α-AlF3(01-12) at the hexacoordinated surface site, reaction Al* + 3 F* + 2 HBr(g) → Al vacancy + AlFBr2(g) + 2 HF(g) at a top Al atom (originally bonded to 6 F), surface unit cell of 1.92 nm²
functional: RPBE//r²SCAN+rVV10
remark: r2SCAN+rVV10 missed its lab check on which materials etch
overall reaction energy per atom removed: 3.71 eV

fluorine-terminated m-ZrO2(-111) with a F surface density of 18.0 nm⁻², reaction Zr* + 4 F* + 3 Zn(C2H5)2(g) → Zr vacancy + ZrF(C2H5)3(g) + 3 ZnF(C2H5)(g) at a top Zr atom (originally bonded to 6 F; already out on the surface, 6.4 Å from its lattice site), rebuilt surface geometry, in-plane cell area 1.33 nm²
functional: RPBE//r²SCAN+rVV10
remark: r2SCAN+rVV10 missed its lab check on which materials etch; the last uptake includes an O atom's return to its site; the surface has many rebuilt forms, and lower ones may exist; the surface is metastable, as it has a lower form
overall reaction energy per atom removed: 4.73 eV

(10-10) facet of LaCl3, reaction La* + 3 Cl* + 2 N2H4(g) → La vacancy + LaCl3(N2H4)2(g) at a top La atom (originally bonded to 8 Cl), surface unit cell of 1.96 nm²
functional: rev-vdW-DF2//r²SCAN+rVV10
remark: not checked against measurements
overall reaction energy per atom removed: 2.09 eV

PbF2(s) [Fm-3m], etch reaction PbF2(s) + HNMe2(g) → PbF(NMe2)(g) + HF(g)
functional: ωB97M-V//r²SCAN+rVV10
remark: only r2SCAN+rVV10 has a lab check's verdict
overall reaction energy per atom removed: 3.27 eV